Computed values

According to r²SCAN+rVV10//rev-vdW-DF2, the elementary step RhCl(CO)2* + O* ⟶ RhCl(CO)* + CO2* on O-precovered Rh(111) at 9.9 O per nm² (1.01 nm² cell) (remark: the same calculation in rev-vdW-DF2 missed its lab check on clean surfaces' barriers; the layer rearranges into a higher form than its reference, and a lower one may exist; the search may have missed a lower arrangement of the layer; the barrier may be too low, as DFT didn't follow the whole path; DFT didn't follow the whole path; the slab's lower magnetic state isn't used) has a ΔE‡ from the separately adsorbed reactants of 1.44 eV.